{"compound": "reaction MoCp2* → Mo(cyclo[CCHCHCHCH])(Cp)* + H* on Si-terminated Mo5Si3(110)", "method": "rev-vdW-DF2", "remark": "this method missed its lab check", "forward barrier E_a,fwd, referenced to the adsorbed reactant [eV]": 0.30}
{"compound": "SiH2CH3* → CH3* + SiH2* on the Mo/Si-terminated tetragonal MoSi2(110) surface", "method": "rev-vdW-DF2", "remark": "this method missed its lab check", "forward barrier E_a,fwd, referenced to the adsorbed reactant [eV]": 1.10}
{"compound": "reaction Ru(PF3)2* → Ru(PF3)* + PF3* on Ru/Si-terminated CsCl-type RuSi(110) precovered with 6.2 P per nm²", "system": "0.97 nm² cell", "method": "RPBE//rev-vdW-DF2", "remark": "the surface itself rearranges; the layer rearranges into a higher form than its reference, and a lower one may exist", "forward barrier E_a,fwd, referenced to the adsorbed reactant [eV]": 0.94, "activation barrier for the back reaction starting from separately adsorbed products [eV]": 0.51}
{"compound": "the reaction Hf(CpH)* → Hf* + CpH* on Hf/N-terminated HfN(100)", "method": "rev-vdW-DF2", "remark": "this method missed its lab check; DFT didn't follow the whole path", "forward barrier E_a,fwd, referenced to the adsorbed reactant [eV]": 2.28}